Calculated properties

Mg3Ir2RhGa3 in P-62m | PET-OMAD-S (machine-learned potential) | lowest optical phonon at the zone centre (negative if imaginary): 82.27 cm⁻¹
tetragonal CsAgOsO4 (cesium silver osmium oxide) in #82 | DFT-r2SCAN | lowest optical phonon at the zone centre (negative if imaginary): 51.72 cm⁻¹
trigonal TiPb2S3Se3 in #156 | r2SCAN+D3(BJ) | lowest optical phonon at the zone centre (negative if imaginary): 16.62 cm⁻¹
AlB2-type scandium diboride, -1.5% strain applied along the [0001] axis | DFT-HSE06 | lowest optical phonon at the zone centre (negative if imaginary): 439.3 cm⁻¹
trigonal SrBeSbH in #156, -3% strain applied along the [0001] axis | DFT (LDA) | lowest optical phonon at the zone centre (negative if imaginary): 138.0 cm⁻¹
orthorhombic CO2 (carbon dioxide) in #62, external pressure of 1 GPa | r2SCAN+D3(BJ) | lowest optical phonon at the zone centre (negative if imaginary): 53.59 cm⁻¹
rhombohedral In5As2Sb3 in #160, +1.5% biaxial strain parallel to (11-20) | PET-OMAD-S (machine-learned potential) | lowest optical phonon at the zone centre (negative if imaginary): 26.37 cm⁻¹
Ag2Ir5 in I4/mmm | DFT-r2SCAN | lowest optical phonon at the zone centre (negative if imaginary): 59.45 cm⁻¹
cubic Mn2CoGe (manganese cobalt germanide) in #216, under uniaxial strain of +1.5% in the [001] direction, other dimensions fixed | DFT-r2SCAN | lowest optical phonon at the zone centre (negative if imaginary): 146.7 cm⁻¹
trigonal TaVN2 (tantalum vanadium nitride) in #157 | SevenNet-0 (machine-learned potential) | lowest optical phonon at the zone centre (negative if imaginary): -58.29 cm⁻¹
trigonal intermetallic ZrVMo in #156 | DFT-HSE06 | lowest optical phonon at the zone centre (negative if imaginary): 171.6 cm⁻¹
rhombohedral CdHg3S3Se in #160 | Stillinger-Weber (force field) | lowest optical phonon at the zone centre (negative if imaginary): 38.03 cm⁻¹